Simulation summary

compound  system  theory  remark  result
gas-phase reaction HfF4 + H2S → HfF3(SH) + HF  -  ωB97M-V//PBE0-D3(BJ)  not checked against measurements; the saddle lies below the separated products; the barrier from the reactants' complex may be much higher  ΔH^‡ at 298 K for one step, referenced to isolated reactants 51.4 kJ/mol; ΔG^‡ at 298 K, 1 bar for one step, referenced to isolated reactants 91 kJ/mol; ΔG^‡ at 500 K, 1 bar for one step, referenced to isolated reactants 119 kJ/mol; ΔG^‡ at 700 K, 1 bar for one step, referenced to isolated reactants 146 kJ/mol
gas-phase reaction Ti(NEtMe)(OMe)3 → Ti(NHMe)(OMe)3 + C2H4  -  ωB97M-V//PBE0-D3(BJ)  not checked against measurements  ΔH‡_298K for a single step 278.7 kJ/mol; single-step Gibbs free energy barrier at 298 K and 1 bar 279 kJ/mol; single-step Gibbs free energy barrier at 500 K and 1 bar 279 kJ/mol; single-step Gibbs free energy barrier at 700 K and 1 bar 279 kJ/mol
gas-phase reaction Ir(hfac)(CO)2 + H2 → IrH(CO)2 + Hhfac  hfac: hexafluoroacetylacetonato  PBE0-D3(BJ)//ωB97M-V  not checked against measurements; the saddle lies below the separated products; oxidative addition wasn't searched  ΔH^‡ at 298 K for one step, referenced to isolated reactants 95.0 kJ/mol
gas-phase reaction AlEt3 + HF → AlEt2F + C2H6  -  ωB97M(2)//PBE0-D3(BJ)  not checked against measurements; the reactants first form a complex; the barrier from the reactants' complex may be much higher  ΔH^‡ at 298 K for one step, referenced to isolated reactants -23.4 kJ/mol